DFT results

Task: estimate the rVV10 result for C7H5NS5 (#2) (remark: doubtful: the cells may differ in a second way, such as a distortion that only some of them made, so their differences needn't come from the stated change).
Answer: calculated smallest direct gap 1.058 eV

Q: What does HSE06@PBE give for Ga4Al3As7 (#1)?
A: The calculated smallest direct gap is 1.800 eV.

Q: What does DFT (LDA) give for Ca2ScAsO6 (Fm-3m)?
A: The calculated smallest direct gap is 3.767 eV.

Task: estimate the DFT (PBEsol) result for Al5Ga3N8 (#21) (+1.5% uniaxial strain along [100]).
Answer: calculated smallest direct gap 2.318 eV